Simulation summary

- layered perovskite potassium tetrafluorozincate (100) surface, 10.2 Å film: PET-MAD-S 1.6 (machine-learned potential) surface energy 0.44 J/m²
- thortveitite-type indium germanate, rhenium dopant on an indium site (Re_In), 1 in 6: mTASK (remark: doubtful: the moment doesn't fit the electron count, so bands are partly filled on this k-mesh) net spin moment of the cell 3.112 μB, largest spin moment on one atom 2.713 μB
- TiAl2 in Cmmm, ruthenium dopant on an aluminum site (Ru_Al) (site 1 of 3), 12.5% Ru: r²SCAN lattice constant a 3.897 Å, lattice constant b 11.87 Å, lattice constant c 4.000 Å, mean distance from the doped site to its 12 nearest neighbours 2.766 Å, change in volume per atom -1.866 %
- Ge3Se2Te (010) surface in P21/m, 4.0 Å film: r²SCAN electron affinity 3.73 eV
- CuPtF6 in P-31c: r²SCAN lattice constant a 4.872 Å, lattice constant c 9.259 Å
- FeIr2Ni8 (100) surface in C2/m, 12.3 Å film: PBEsol work function 4.91 eV
- RuNiCu in P3m1, iridium dopant on a ruthenium site (Ir_Ru), 1 in 9: r²SCAN substitution energy -0.43 eV
- V2In in I4/mmm: OFR2 density of states within about 0.2 eV of the Fermi level 0.678 states/eV per atom, mean Fermi velocity 3.576 10⁵ m/s
- MoPt5Cu4 in P4/mmm, (101) surface, 8.2 Å film: PBEsol surface energy 2.32 J/m²
- wurtzite magnesium selenide, antimony dopant on a magnesium site (Sb_Mg), 1 in 24: TASK net spin moment of the cell 0.984 μB, largest spin moment on one atom 0.366 μB
- LaNb2Al4 in I4/mmm, tantalum dopant on a niobium site (Ta_Nb), 1 in 8: PBEsol density of states within about 0.4 eV of the Fermi level 0.699 states/eV per atom
- In2CoNiSb2 in R3m, (11-20) surface, 8.7 Å film: HSE12 (remark: doubtful: it includes the strain energy of another functional's geometry) surface energy 0.87 J/m²
- MgCd2Zn3S6 (10-10) surface in P31m, 5.9 Å film: MACE-MPA-0 (machine-learned potential) surface energy 0.35 J/m²
- MgCrGaS4 in Imma, neutral missing magnesium atom (V_Mg), 28-atom cell, from the pure elements: r²SCAN+rVV10 formation energy 5.19 eV
- V3Mo8 in C2/m, (100) surface, 9.4 Å film: r²SCAN density of states within about 0.2 eV of the Fermi level 0.765 states/eV per atom
- Mn3PtN in P-4m2, neutral Mn vacancy (site 1 of 2), 40-atom cell: HSE06 density of states within about 0.4 eV of the Fermi level 0.244 states/eV per atom, spin polarisation near the Fermi level -4.09 %, net spin moment of the cell 4.969 μB, largest spin moment on one atom 3.797 μB
- HfIrAl2 in Cmcm: rev-vdW-DF2 theoretical band gap 0.00 eV
- CuAg3Cd2Si2Te8 in C2: r²SCAN formation energy -0.22 eV per atom
- HfZr3NbN5 in I4mm, fluorine dopant on a nitrogen site (F_N) (next to 4 Hf, 1 Nb and 1 Zr), 1 in 25: r²SCAN lattice constant a 3.220 Å, lattice constant c 22.81 Å, mean distance from the doped site to its 6 nearest neighbours 2.453 Å, change in volume per atom 0.877 %
- AuCu4Sn in F-43m, neutral missing tin atom (V_Sn), 24-atom cell, from the pure elements: PBEsol (remark: doubtful) formation energy 1.62 eV
- Sr2AgAuO4 in C2/m, neutral O interstitial, 24-atom cell, from the pure elements: r²SCAN formation energy 0.90 eV
- W3Mo2S10 in Cm, atomically thin sheet, 2 layers: HISS theoretical band gap 1.83 eV
- ZrTi5C6 in C2/m, boron dopant on a carbon site (B_C) (site 1 of 2), 1 in 18: PET-MAD-S 1.6 (machine-learned potential) substitution energy 1.30 eV
- UReB4 (010) surface in Cmmm, 13.9 Å film: PBEsol surface energy 3.04 J/m²
- SnGe5Te6 in Cm: r²SCAN lattice constant a 7.827 Å, lattice constant b 4.232 Å, lattice constant c 20.94 Å
- Co4Al13 in Pnnm, silicon dopant on an aluminum site (Si_Al) (site 8 of 15), 1 in 78: r²SCAN lattice constant a 12.28 Å, lattice constant b 14.33 Å, lattice constant c 8.111 Å, mean distance from the doped site to its 11 nearest neighbours 2.587 Å, change in volume per atom -0.237 %
- Ti4N3 (100) surface in I4/mmm, 6.3 Å film: HISS (remark: doubtful: it includes the strain energy of another functional's geometry) surface energy 1.69 J/m²
- GeBi4Te7 in P-3m1, Nb substituting for Bi (site 2 of 2), 1 in 12: PBEsol+DMFT largest lasting moment of a d shell in the paramagnet 1.912 μB, largest instantaneous moment of a d shell 2.406 μB
- Na3H2I (010) surface in Immm, 9.4 Å film: WC (remark: doubtful: it includes the strain energy of another functional's geometry) surface energy 0.23 J/m²
- Pd6Al in R-3: r²SCAN formation energy -0.38 eV per atom
- YGa6 (101) surface in P4/nbm, 9.2 Å film: LDA (remark: doubtful: it includes the strain energy of another functional's geometry) surface energy 1.14 J/m²
- Ba2Ru7O18 in P-1, germanium dopant on an oxygen site (Ge_O) (site 3 of 9), 1 in 18: r²SCAN+rVV10 (remark: doubtful: it includes the strain energy of another functional's geometry) substitution energy 2.61 eV